the surface reaction Zn(C2H5)2_ads → Zn(C2H5)_ads + C2H5_ads on Rh(111) with a Cl precoverage of 6.0 × 10¹⁴ atoms/cm² (in-plane cell area 1.01 nm²) was studied in harmonic transition-state theory on optB88-vdW//rev-vdW-DF2 (remark: the same calculation in rev-vdW-DF2 missed its lab check on clean surfaces' barriers; any barrier to entering the layer is left out; may be too fast, as any rise to the separated fragments isn't counted), where its log10 of the reactive sticking probability at 300 °C, assuming no blocking by the layer equals 0.0.
Within harmonic transition-state theory on optB88-vdW//rev-vdW-DF2, the reaction N2H4* → NH2NH* + H* on Mo(110) precovered with 1.1 PhEt per nm² (1.75 nm² cell, PhEt: ethylbenzene) (remark: the same calculation in rev-vdW-DF2 missed its lab check on clean surfaces' barriers; any barrier to entering the layer is left out) is found to have a log10 of the reactive sticking probability at 300 °C, assuming no blocking by the layer of 0.0.
Within harmonic transition-state theory on r²SCAN+rVV10//rev-vdW-DF2, the reaction Ni(Me-amd)2* → Ni(Me-amd)* + Me-amd* on Ni-terminated δ-Ni2Si(100) (axes b < a < c) precovered with 6.4 CH3 per nm² (1.57 nm² cell, Me-amd: N,N'-dimethylacetamidinate) (remark: the same calculation in rev-vdW-DF2 missed its lab check on clean surfaces' barriers; the barrier may be too high, as the path starts above the reactants' lowest state; the saddle has no imaginary mode on a rigid slab; the surface itself rearranges; the layer rearranges into a higher form than its reference, and a lower one may exist; DFT didn't follow the whole path; the saddle is mainly another motion than the bond's breaking; may be too fast, as any rise to the separated fragments isn't counted) is found to have a log10 of the reactive sticking probability at 300 °C, assuming no blocking by the layer of -0.8.
Within harmonic transition-state theory on r²SCAN+rVV10//rev-vdW-DF2, the reaction Ru(EtCp)(dmpd)* → Ru(CH3C(CH)CHC(CH2)CH3)(EtCp)* + H* on Ru(0001) precovered with 0.6 dmpd per nm² (1.59 nm² cell, dmpd: 2,4-dimethylpentadienyl) (remark: the same calculation in rev-vdW-DF2 missed its lab check on clean surfaces' barriers; any barrier to entering the layer is left out; may be too fast, as any rise to the separated fragments isn't counted) is found to have a log10 of the reactive sticking probability at 300 °C, assuming no blocking by the layer of 0.0.
Within harmonic transition-state theory on RPBE//rev-vdW-DF2, Si2H6* → SiH3SiH2* + H* on Si-terminated C54-TiSi2(111) with 8.8 Br/nm² preadsorbed (in-plane cell area 1.36 nm²) (remark: the layer has a lower arrangement that the search missed; the surface itself rearranges; the search may have missed a lower arrangement of the layer; may include a further rebuilding of the surface; the layer is metastable) is found to have a log10 of the reactive sticking probability at 300 °C, assuming no blocking by the layer of -23.5.
Within harmonic transition-state theory on r²SCAN+rVV10//rev-vdW-DF2, Cl–H bond scission in HCl* to give Cl* and H* on Si-terminated tetragonal MoSi2(112) in the presence of 14.5 preadsorbed O per nm² (in-plane cell area 1.24 nm²) (remark: the same calculation in rev-vdW-DF2 missed its lab check on clean surfaces' barriers; the layer has a lower arrangement that the search missed; the surface itself rearranges; the layer rearranges into a higher form than its reference, and a lower one may exist; may include a further rebuilding of the surface) is found to have a log10 of the reactive sticking probability at 300 °C, assuming no blocking by the layer of -5.7.
Within harmonic transition-state theory on rev-vdW-DF2, bond cleavage in NH3* to yield NH2* and H* on Ir(111) with an acetylacetonate adlayer of 1.9 ligands nm⁻² (1.61 nm² cell, acac: acetylacetonate) (remark: this method missed its lab check on clean surfaces' barriers; any barrier to entering the layer is left out) is found to have a log10 of the reactive sticking probability at 300 °C, assuming no blocking by the layer of -1.8.
the reaction AlH3(N(CH3)3)* → AlH2(N(CH3)3)* + H* on Al/Sc-terminated Al3Sc(111) precovered with 16.4 Al per nm² (in-plane cell area 1.16 nm²) was studied in harmonic transition-state theory on optB88-vdW//rev-vdW-DF2 (remark: the same calculation in rev-vdW-DF2 missed its lab check on clean surfaces' barriers; the barrier may be too high, as the path starts above the reactants' lowest state; the surface itself rearranges; may be too fast, as any rise to the separated fragments isn't counted), where its base-10 logarithm of the reactive sticking coefficient at 300 °C equals 0.0.
the reaction AlH3(N(CH3)3)* → AlH2(N(CH3)3)* + H* on Al-terminated θ-CuAl2(001) precovered with 2.2 acac per nm² (1.83 nm² cell, acac: acetylacetonate) was studied in harmonic transition-state theory on r²SCAN+rVV10//rev-vdW-DF2 (remark: the same calculation in rev-vdW-DF2 missed its lab check on clean surfaces' barriers; the layer has a lower arrangement that the search missed; the barrier may be too high, as the path starts above the reactants' lowest state; the layer rearranges into a higher form than its reference, and a lower one may exist; may be too fast, as any rise to the separated fragments isn't counted), where its log10 of the reactive sticking probability at 300 °C, assuming no blocking by the layer equals -1.9.
the reaction AlH3(N(CH3)3)* → AlH3* + N(CH3)3* on Al/Ni-terminated NiAl(110) precovered with 3.7 (Cp) per nm² (1.64 nm² cell) was studied in harmonic transition-state theory on RPBE//rev-vdW-DF2 (remark: only an estimate, as no saddle converged; may be too fast, as any rise to the separated fragments isn't counted), where its log10 of the reactive sticking probability at 300 °C, assuming no blocking by the layer equals -9.9.
Within harmonic transition-state theory on rev-vdW-DF2, the dissociation of adsorbed RuO4 into adsorbed RuO3 and O on the Ru-covered, Al-terminated RuAl(100) surface (22.3 Ru nm⁻²) (in-plane cell area 1.07 nm²) (remark: this method missed its lab check on clean surfaces' barriers; the surface itself rearranges; the layer rearranges into a lower form than its reference; the layer is metastable; may be too fast, as any rise to the separated fragments isn't counted) is found to have a base-10 logarithm of the reactive sticking coefficient at 300 °C of 0.0.